We ran PBE on an Al atom occupying a Zn lattice site (Al_Zn) (4-fold site) in ordered inverse spinel TiZn₂O₄ (1 in 8) (remark: doubtful) and found that its substitution energy E_sub is -2.38 eV. We ran optB88-vdW on a (112̄0) slab of FeNi (P6̄m2) (4.9 Å film) and found that its magnetic moment per atom is 1.74 μB per atom. We ran r²SCAN on a (001) slab of BiGaRu₂ (P2₁) (15.2 Å film) (remark: doubtful: it includes the strain energy of another functional's geometry) and found that its surface energy γ is 0.81 J/m^2. When a Hg atom occupying an In lattice site (Hg_In) (4-fold site) in In₇Pt₃ (Im3̄m) (3.57% Hg) is calculated with PBEsol, the a-axis lattice constant is 9.447 Å, the avg. dopant–NN distance (4 neighbors) is 2.826 Å and the relative change in volume per atom is -0.088 %. When Ge₃Sn₂SiN₈ (Pm) is calculated with PBEsol, the bulk elastic modulus is 118 GPa. We ran r²SCAN on a neutral vacant Pt site (Va_Pt) in PtRu (P6̄m2) (36-atom cell) and found that its density of states N(E) averaged over approximately EF ± 0.4 eV is 1.338 states/eV per atom. We ran MACE-MPA-0+D3(BJ) (machine-learned potential) on Ge₂AsP (Cm) (remark: without LO-TO splitting) and found that its top zone-centre optical mode is 319 cm-1. We ran PBEsol on Zn₃MgHg₂Se₆ (P1) and found that its mean separation ⟨d⟩ between magnesium and its 4 closest neighbors is 2.556 Å. When Ag4GeCS6 (Cm) is calculated with r²SCAN, the mean atomic volume is 22.5 Å³/atom. When a sheet of BiSbTe3 is calculated with PBE+D3(BJ), the E_vac − E_VBM is 5.21 eV. When a sheet of CdI2 (R-3m) (2 layers) is calculated with CHGNet 0.3.0+D3(BJ) (machine-learned potential), the cleavage energy Ecl is 0.22 J/m^2. When ZnI₂ (P4₂/nmc) is calculated with r2SCAN+D3(BJ), the mean atomic volume is 36.1 Å³/atom. We ran PBE on MnP-type WP and found that its density of states N(E) averaged over approximately EF ± 0.2 eV is 0.395 states/eV per atom. We ran PBEsol on Ag substituting for Mo in TaWMo2 (Fm-3m) (1 in 16) and found that its density of states N(E) averaged over approximately EF ± 0.4 eV is 0.548 states/eV per atom. We ran LDA on a (010) slab of NiFeB₂ (Pmn2₁) (20.8 Å film) (remark: doubtful) and found that its work function φ is 4.67 eV. When a Sn atom occupying a Ge lattice site (Sn_Ge) in WSiGe (Cmmm) (25% Sn) is calculated with PBE, the density of states N(E) averaged over approximately EF ± 0.4 eV is 0.190 states/eV per atom. We ran rSCAN on a Ge atom occupying a P lattice site (Ge_P) in 2H-GaP (1 in 18) (remark: doubtful) and found that its net spin magnetic moment per cell is 0.246 Bohr magnetons and its maximum site-projected spin moment is 0.021 Bohr magnetons. When an Al atom occupying a Ge lattice site (Al_Ge) (4-fold site) in spinel Ge₃N₄ (1 in 12) is calculated with PBEsol (remark: doubtful: it includes the strain energy of another functional's geometry), the substitution energy E_sub is -0.80 eV. When a (010) slab of Zr₂CN (C2/m) (8.2 Å film) is calculated with PBE, the work function φ is 3.00 eV. When the (11-20) surface of Cu2InScO4 (P-3m1) (4.9 Å film) is calculated with HSE06, the E_vac − E_CBM is 3.25 eV. When a Zn atom occupying a Cu lattice site (Zn_Cu) in CuAu-type InCuS₂ (1 in 8) is calculated with AM05 (remark: doubtful: it includes the strain energy of another functional's geometry), the substitution energy E_sub is 0.16 eV. We ran LDA on a neutral S-on-Mo antisite in ZrMoS4 (P-6m2) (54-atom cell) and found that its density of states N(E) averaged over approximately EF ± 0.4 eV is 0.307 states/eV per atom. When θ-Ga₂Cu (P4/mmm) is calculated with PBEsol, the a-axis lattice constant is 2.822 Å and the unit-cell parameter c is 5.742 Å. When it is measured, a = 2.83, c = 5.84 Å (tetragonal, 3-atom cell). When an Al atom occupying a Si lattice site (Al_Si) in MgSiO₃ (C2/m) (25% Al) is calculated with PBE, the net spin magnetic moment per cell is 1 Bohr magnetons and the maximum site-projected spin moment is 0.499 Bohr magnetons. When the (11-20) surface of Cd2AsCl (R3m) (8.8 Å film) is calculated with PBE+D3(BJ) (remark: doubtful: it includes the strain energy of another functional's geometry), the surface energy γ is 0.25 J/m^2. We ran PBEsol on O substituting for Cl in Ca3AsCl3 (Pm-3m) (1 in 12) and found that its substitution energy E_sub is 0.92 eV. When the (0001) surface of Ga3NO3 (P63/m) (4.7 Å film) is calculated with PBEsol, the surface energy γ is 1.24 J/m^2. When Y4TiNi3O12 (P-1) is calculated with SevenNet-0 (machine-learned potential), the bulk elastic modulus is 135 GPa. When a (010) slab of B₃SbAs₂ (Imm2) (5.2 Å film) is calculated with HSEsol (remark: doubtful), the work function φ is 5.38 eV. When In4Ga4Sb3AsBi4 (R3m) is calculated with optB88-vdW (remark: doubtful: it includes the strain energy of another functional's geometry), the mixing energy relative to InGaSbBi and InGaAsBi in the R3m structure is 11.53 meV per atom. When the (11-20) surface of wurtzite SiGe (P63mc) (11.9 Å film, hydrogen-capped) is calculated with HSE06@PBE, the E_vac − E_VBM is 4.79 eV. We ran PBE on a (110) slab of L10 AuPd (P4/mmm) (12.0 Å film) (remark: doubtful) and found that its density of states N(E) averaged over approximately EF ± 0.2 eV is 0.710 states/eV per atom.